First-principles data

ωB97X-D3(BJ) run on gaseous Sn(NHMe)(NEtMe), name: (ethylmethylamido)(methylamido)tin finished: shortest distance from the central tin atom to a ligand nitrogen atom = 2.020 Å, largest Sn–N separation between centre and ligand = 2.027 Å, angle between two Sn–N bonds = 97 degrees
LAK on r2SCAN geometries run on amorphous InGaZnO4, O atom (bonded to 3 In at 2.05 to 2.19 Å), defect-free, quenched sample 4 (remark: such values missed their lab check; a learned potential made the glass) finished: ¹⁷O C_Q = 4.57 MHz